Calculated properties

When Si4BC4P (11-20) (R3m, no. 160) is calculated with DFT-r2SCAN, the work function is 5.1 eV.

When Ag2CdSnSe3S (111) (Cm, no. 8) is calculated with r²SCAN+rVV10, the surface energy is 0.5 J/m².

We ran DFT-r2SCAN on Lu2O2(CO3) (C2/c, no. 15) and found that its volume is 11 Å³ per atom.

When Mg2Ir5AlB2 (P4/mbm, no. 127) is calculated with DFT-r2SCAN, the energy of formation is -0.7 eV per atom.

We ran DFT-r2SCAN on Ir2BeSi (P21, no. 4) and found that its energy of formation is -0.6 eV per atom.

We ran DFT-r2SCAN on Hf2WC3 (P63/mmc, no. 194) and found that its shear modulus is 216 GPa and its Young's modulus is 520 GPa.

When Zr3CoSi3 (C2/m, no. 12) is calculated with DFT-r2SCAN, the bulk modulus is 156 GPa.

When NaTa3N4 (Pnnm) (no spin) is calculated with DFT-r2SCAN, the energy of formation is -1.2 eV per atom.

We ran DFT-r2SCAN on Y3Pd3Ga8 (011) (Immm, no. 71) and found that its surface energy is 1.3 J/m².

When Ba on the Cs site in CsWO3F (P-1, no. 2) is calculated with the study of a defect in HSE06 (on r²SCAN's structures), the dopant donor level below the conduction-band bottom, by HSE06 is 1.17 eV, the defect's acceptor level by HSE06, above the valence-band top is 4.53 eV and the defect's deepest level by HSE06, from the nearer band edge is 1.17 eV.

We ran DFT-r2SCAN on Cu2CdGe3S8 (100) (C2, no. 5) and found that its surface energy is 0.3 J/m².

When the (11-2) surface of Ba5Ge2N6 (C2/c) is calculated with r²SCAN+rVV10, the surface energy is 0.8 J/m².